Calculations on the arsenic dangling bond with two Ga and one In back-bond neighbors near the interface between Al2O3 and In0.5Ga0.5As(110) (1.0 Å into the In0.5Ga0.5As from interface 1, the upper (110) face of In0.5Ga0.5As against Al2O3, total charge 0, reaction: among the atoms of As• + HF, a step that breaks As-H and forms As-H) with RPBE (remark: one path at one site in one model; a more direct path may be much lower; not checked against measurements) yield a saddle-point energy relative to the neutral dangling bond and HF at infinite separation of 1.23 eV.